{"formula": "HfSe2", "case": "2D sheet, bilayer, 180° twist, Se above a hollow site", "xc": "HSEsol", "electron affinity [eV]": 5.52}